Calculated properties

According to transition-state theory on ωB97M-V//r²SCAN+rVV10, the reaction MoCl5 → MoCl4* + Cl* on m-ZrO2(-111) hydroxylated with 4.5 bridging OH nm⁻² (1.33 nm² surface unit cell, gas-phase pressure of 10 Pa) (remark: r2SCAN+rVV10 missed its lab check on sticking probabilities; an unconfirmed saddle; includes a rearrangement of the surface; other bonds change too; the saddle may be that of another motion; with estimated vibrations) has an Arrhenius Ea of the reaction from the adsorbed state at 250 °C of 0.35 eV, a base-10 logarithm of the unimolecular rate constant from the adsorbed state in s⁻¹ at 250 °C of 9.5 and a log10 of the one-way (forward) rate per site in s⁻¹ at 250 °C, with no reverse reaction of 4.1.

According to transition-state theory on HSE06-D3(BJ)//r²SCAN+rVV10, the reaction O-H* + Ru(acac)3 → O-Ru(acac)2* + Hacac (Ru(acac)3 = tris(acetylacetonato)ruthenium) at a full inhibitor layer of acetic acid (bound by AcOH + OH* → C2H3O2* + H2O; 3.4 per nm²) on amorphous SiO2 with 4.1 OH per nm² (1.45 nm² cell, gas at 10 Pa) (remark: not checked against measurements; an unconfirmed saddle; crowded by its periodic images; one patch of a glass that a learned potential made; the slab has a lower form; with estimated vibrations) has an Arrhenius Ea of the reaction from the adsorbed state at 250 °C of 2.59 eV and a base-10 logarithm of the unimolecular rate constant from the adsorbed state in s⁻¹ at 250 °C of -14.4.